Simulation summary

At the r2SCAN+U+rVV10 shifted to the HSE06 gap level, RbKFe2Cl8 [C2/m] shows a refractive index n along [100] at λ = 589 nm of 1.72, a refractive index n<sub>b</sub> at 589 nm of 1.74 and a refractive index for 589 nm light polarised parallel to the c-axis of 1.77. At the r2SCAN level, TlLu(CO3)2 [C2/c] shows an electron effective mass at 12° from c* of 1.1 m₀, an electron effective mass along b of 1.1 m₀ and a m<sub>e</sub>* at 12° from a of 1.6 m₀. According to r2SCAN, La<sub>2</sub>NiPt<sub>4</sub>As<sub>3</sub> [No. 115] has a ⟨V<sub>Bader</sub>⟩(La) of 20.8 Å3, a ⟨V<sub>Bader</sub>⟩(Ni) of 13.0 Å3, a ⟨V<sub>Bader</sub>⟩(Pt) of 21.3 Å3 and a ⟨V<sub>Bader</sub>⟩(As) of 17.1 Å3. At the r2SCAN level, PdCuAuZn [No. 216] shows an absorptive part of the interband relative permittivity at 0.5 eV of 23, an absorptive part of the interband relative permittivity at 0.75 eV of 6.8, an absorptive part of the interband relative permittivity at 1 eV of 3.4, an absorptive part of the interband relative permittivity at 1.25 eV of 2.4, an absorptive part of the interband relative permittivity at 1.5 eV of 2.7 and an absorptive part of the interband relative permittivity at 2 eV of 7.9. At the r2SCAN level, K<sub>2</sub>LiRuF<sub>6</sub> [No. 139] shows a magnitude of e²qQ/h at the Li site of 0.035 MHz, a highest ν<sub>NQR</sub>(Li) of 0.017 MHz, a Ru-site V<sub>zz</sub> of -23.6 ×10²¹ V/m², an asymmetry parameter η of the Ru EFG tensor of 0.00, a magnitude of e²qQ/h at the Ru site of 262 MHz and a highest ν<sub>NQR</sub>(Ru) of 78.7 MHz. At the r2SCAN level, α-indium(III) iodate shows a shear elastic modulus of 14.3 GPa, an E-modulus of 36.7 GPa, a Poisson's ratio of 0.28, a density of 5.01 g/cm^3, a bulk modulus B of 24.6 GPa and an A<sub>U</sub> of 1.6. According to r2SCAN+rVV10, C<sub>24</sub>H<sub>24</sub>O<sub>18</sub>Yb<sub>2</sub> [No. 2] has a m<sub>dh</sub>* of 4.7 m₀, an effective density of states in the valence band at room temperature of 2.5e+20 per cm³, a spacing between the uppermost valence band and the next one of like spin of 0.08 eV and an energy separation between the spin-up and spin-down valence-band maxima of 0.00 eV. At the r2SCAN level, Ac<sub>2</sub>ZnRhO<sub>6</sub> [No. 14] shows an avg. Bader charge (Zn) of 1.39 e, an avg. Bader charge (Rh) of 1.55 e, an avg. Bader charge (Ac) of 2.29 e and an avg. Bader charge (O) of -1.25 e.